DFT results

When an iridium-on-silicon substitution in alpha-quartz silicon(IV) oxide (P3221, no. 154) (charge +1, atom: Si with 4 O at 1.59 to 1.69 Å, 3.2 Å from the defect) is calculated with r2SCAN, the Bader charge of Si (ground state) is 3.22 e and the change in the Bader charge of Si (from the perfect crystal) is -0.01 e.